DFT results

At the r2SCAN with HSE06 band edges level, the Al vacancy ($\mathrm{V_{Al}}$) in rhombohedral ZnAlAsS [R3m] (in the growth that favours it most) shows a defect formation energy at the valence band maximum (q = +3) of 1.96 eV, a defect formation energy at the valence band maximum (q = +2) of 2.76 eV, a defect formation energy at the valence band maximum (q = 0) of 3.49 eV, a defect formation energy at the valence band maximum (q = -1) of 4.17 eV, a defect formation energy at the valence band maximum (q = -2) of 5.23 eV and a defect formation energy at the valence band maximum (q = -3) of 7.13 eV.

According to r2SCAN with HSE06 band edges, Ge-site Sb ($\mathrm{Sb_{Ge}}$) in hexagonal Dy$_3$AgGeS$_7$ [P6$_3$] (in the growth that favours it most) has a formation energy with the Fermi level at midgap of 1.39 eV.

According to DFT-r2SCAN, the interchange of one Gd atom and one Si atom in monoclinic Gd$_2$SiO$_5$ [C2/c] (charge: 0) has a close anti-site pair energy of 4.44 eV.

At the DFT-r2SCAN level, N on Ge's site in diamond-cubic Ge [Fd-3m] shows a (1+/0) charge transition level above the VBM of 0.06 eV and an acceptor ionization energy (0/1-) of 0.24 eV.